MoSeS (molybdenum sulfide selenide) (P-3m1, No. 164), ε_biax = +1.2% in the (0001) plane by PET-MAD-S 1.6+D3(BJ) (machine-learned potential) → elastic strain energy 3.681 meV atom⁻¹, average in-plane normal stress (+ tensile, − compressive) 2.474 GPa
Ni3GeSi2 (Pmm2), +2% biaxial strain in the (001) plane by GGA-PBEsol → average DOS within approximately ±0.4 eV of the Fermi level 0.313 states/eV per atom
SnZrS3Se (P3m1, No. 156) by GGA-PBE → computed electronic band gap 0.39 eV
SnSiO4 (F-43m, No. 216) by SCAN → formation energy per atom -2.17 eV per atom